We ran SevenNet-l3i5 (machine-learned potential) on Sc$_{3}$IrO$_{6}$ (R$\bar{3}$, no. 148) (-1% biaxial strain in the (0001) plane) and found that its strain energy per atom is 1.488 meV/atom and its direction-averaged in-plane stress σ$_{ip}$ (positive for tension) is -1.978 GPa.
When BaCaMg4As4 (Cmmm) is calculated with PET-OMAD-S (machine-learned potential) (remark: without LO-TO splitting), the top zone-centre optical mode is 354 cm^-1.
We ran GGA-PBEsol on Y$_{3}$NiZn$_{2}$Al$_{3}$ (P$\bar{6}$2m, no. 189) and found that its volume per atom is 19.0 A^3/atom.
We ran HSE12s on LaSnO (P4/nmm, no. 129) and found that its volume per atom is 23.3 A^3/atom.
We ran PET-OMat-S (machine-learned potential) on PbTi$_{3}$O$_{7}$ (P2$_{1}$/m, no. 11) (+1.5% uniaxial strain along [010]) and found that its volume per atom is 12.6 A^3/atom.
We ran MACE-MPA-0 (machine-learned potential) on Au3GaSbBi (P21/m) (remark: without LO-TO splitting) and found that its top zone-centre optical mode is 149 cm^-1.
We ran SCAN on Ba$_{3}$Ga$_{2}$O$_{6}$ (I4/mmm, no. 139) (at 20 GPa) and found that its electron effective mass m* is 0.48 m_0.
When L12 Fe$_{3}$Ge (+2% biaxial strain in the (001) plane) is calculated with r²SCAN, the calculated energy band gap is 0.00 eV.
We ran r²SCAN on UPO (P4/nmm) (remark: doubtful; without LO-TO splitting) and found that its top zone-centre optical mode is 383 cm^-1.
When Ag$_{2}$AlInO$_{4}$ (P2/m, no. 10) is calculated with GGA-PBEsol, the electron effective mass m* is 0.38 m_0.
We ran BLYP on ordered Ag$_{4}$Al$_{1.5}$Ga$_{1.5}$ (Pm, no. 6) (Pm order with 29% unlike pairs) and found that its density of states N(E) averaged over approximately E$_{F}$ ± 0.4 eV is 0.290 states/eV per atom.
We ran HISS on ordered In$_{0.625}$Ga$_{0.375}$Sb (C2/m, no. 12) and found that its calculated energy band gap is 0.00 eV.
We ran HSE on Ge$_{6}$SSe$_{4}$Te (Cm, no. 8) (at 4.5 GPa) and found that its calculated minimum direct band gap is 0.345 eV.
We ran HSE on rock salt titanium carbide (Fm$\bar{3}$m, no. 225) (+1% uniaxial strain along [110], other dimensions held) and found that its density of states N(E) averaged over approximately E$_{F}$ ± 0.2 eV is 0.093 states/eV per atom.
When BaMg$_{2}$Ag$_{3}$ (P4/mmm, no. 123) is calculated with r²SCAN, the volume per atom is 22.3 A^3/atom.
We ran HSE06@PBE on Ga$_{2}$AlP$_{3}$ (Cm, no. 8) and found that its calculated energy band gap is 2.27 eV.